Formula, Space group, Functional, Result
Ti₂MoNi, P4/mmm, r²SCAN, K0 178 GPa
Cs5(AsO4)F2, Amm2, r2SCAN+rVV10 shifted to the HSE06 gap, direct-transition absorption onset at α = 1 × 10⁴ cm⁻¹ 5.84 eV; calculated absorption threshold measured from the band-gap energy 0.84 eV; direct-transition absorption onset at α = 10 × 10⁴ cm⁻¹ 6.78 eV; absorption coefficient at 589 nm from direct transitions 0.00 per μm; ideal PCE at 0.5 μm absorber thickness (direct transitions only) 0.0 %
Ti₅Bi₂, C2/m, r²SCAN, Ti 3d PDOS at EF (states/eV/Ti atom) 1.04; Bi 6s PDOS at EF (states/eV/Bi atom) 0.018; Bi 6p PDOS at EF (states/eV/Bi atom) 0.089
Na₃MoH₈, I4̄2m, r²SCAN, enthalpy of formation -0.22 eV per atom